Simulation summary

- AlIn3Sc12 [P4/mmm]: r2SCAN meta-GGA number of electrons in occupied 3d states per Sc atom 1.8, occupied Sc 3d band center relative to the Fermi level -1.06 eV, number of electrons in occupied 5s states per In atom 1.2, occupied In 5s band center relative to the Fermi level -5.90 eV, number of electrons in occupied 5p states per In atom 2.9, occupied In 5p band center relative to the Fermi level -1.92 eV
- Mg2KCs2I7 [I4/mmm]: r2SCAN+rVV10 average atomic basin volume of cesium from Bader analysis 40.9 Å³, average atomic basin volume of potassium from Bader analysis 25.9 Å³, average atomic basin volume of magnesium from Bader analysis 6.5 Å³, average atomic basin volume of iodine from Bader analysis 52.6 Å³
- Ir3Fe [P6_3/mmc]: r2SCAN meta-GGA average partial charge on iron by Bader partitioning 0.88 e, average partial charge on iridium by Bader partitioning -0.29 e
- Sr3LaTi2O8 [P1]: r2SCAN+U number of electrons in occupied 2p states per O atom 5.1, centroid of the occupied O 2p PDOS (E_VBM = 0) -4.83 eV
- Ta5W4Pt [P4/mmm]: r2SCAN meta-GGA average partial charge on tantalum by Bader partitioning 0.86 e, average partial charge on tungsten by Bader partitioning -0.69 e, average partial charge on platinum by Bader partitioning -1.52 e
- Sn5Te6 [C2/m]: r2SCAN+rVV10 unscreened Drude plasma energy 2.83 eV, lowest principal unscreened plasma frequency 2.70 eV, lowest bulk plasmon energy 15.34 eV, plasmonic quality factor −ε1/ε2 at 633 nm 0.07, solar absorptance at zero transmittance 42 %, luminous transmittance of a 10 nm thick film 17 %
- AuCu2Zr3 [P4mm]: r2SCAN meta-GGA average atomic basin volume of zirconium from Bader analysis 16.9 Å³, average atomic basin volume of copper from Bader analysis 17.7 Å³, average atomic basin volume of gold from Bader analysis 22.1 Å³
- ThCs2Br4Cl2 [C2/m]: r2SCAN+rVV10 energy offset between the first and second valence bands 0.20 eV